At the hybrid DFT (HSE06) level, AlZnSbTe [Pmm2, No. 25] (wavelength: 248) shows a n(248 nm, HSE06) of 2.83 and a Δn at 248 nm (HSE06 bands) of 0.352.